Calculated properties

CuSe (P6_3mc), (11-20) face / r²SCAN / γ_surf: 0.47 J/m²
CuMg14AlO16 (Pmmm), (010) surface / r²SCAN / γ_surf: 0.98 J/m²
MgHf2TiN4 (P4/mmm), (100) face / r²SCAN / γ_surf: 1.51 J/m²
V5B6 (Cmmm), (111) face / r²SCAN / γ_surf: 3.31 J/m²
O3-NaTiO2 (R-3m), (0001) face / LDA / γ_surf: 1.04 J/m²
filled skutterudite BaIr4As12, (100) face / r²SCAN+rVV10 / γ_surf: 0.85 J/m²
GaAl2N3 (P6_1), (11-21) face / r²SCAN (remark: may be polar) / γ_surf: 2.69 J/m²
Li2FeAlO4 (C222_1), (111) face / r²SCAN+U (remark: may be polar) / γ_surf: 1.40 J/m²